Calculated properties

Q: What does SevenNet-l3i5 (machine-learned potential) give for Co3Pd5Ni2 (P3m1)?
A: The E_f is 0.07 eV atom⁻¹.